First-principles data

Crystal; Space group; Case; Theory; Result
trigonal Mg11N; P-3m1, #164; -; r2SCAN; r2SCAN square-wire resistivity ρ (w = 8 nm, T = 300 K) 19.6 micro-ohm cm
hexagonal LiSn4; P-6m2, #187; (10-10) slab; r2SCAN; γ_surf 0.3 J/m2
hauerite (manganese disulphide); -; -; Meep, on r2SCAN with the gap of HSE06; "extinction ratio of the wire grid at 193 nm 38.7 dB; transmission of the wire grid at 193 nm 20 %"
Na3Li3As2; P21/m; -; r2SCAN; "lattice thermal conductivity along the a axis at 300 K from the Boltzmann transport equation with r2SCAN 1.35 W m-1 K-1; r2SCAN lattice thermal conductivity κL in the b direction at 300 K from the phonon Boltzmann equation 1.69 W m-1 K-1; c-axis lattice thermal conductivity at 300 K from the Boltzmann transport equation with r2SCAN 1.17 W m-1 K-1; Λ50 at 300 K (phonon BTE, r2SCAN) 12.0 nm; isotropic average of the lattice thermal conductivity tensor at 300 K without isotopic disorder (phonon Boltzmann equation, r2SCAN meta-GGA) 1.41 W m-1 K-1; 4-phonon to total scattering rate ratio for heat-carrying modes (phonon BTE, r2SCAN, 300 K) 16.0 %"
NiAs-type IrSn; P63/mmc, #194; -; r2SCAN; "shear modulus μ 63 GPa; elastic modulus 168 GPa"
KIr2O4; P21/m; -; r2SCAN; volume per atom 15 Å³/atom
rhombohedral CoNi4Zn2Si8; R-3m, #166; spin-orbit: if heavy; r2SCAN; "logarithmic average phonon frequency ω_log 21.2 meV; clean-limit λL (r2SCAN, SOC-corrected where applicable) 40 nm; ξ0 (clean limit, r2SCAN + any SOC correction) 1156 nm; electron–phonon coupling constant times mean square phonon energy (r2SCAN, including any spin–orbit correction) 353 meV²"
rhombohedral Zr2B2C; R-3m, #166; -; r2SCAN; incompressibility 233 GPa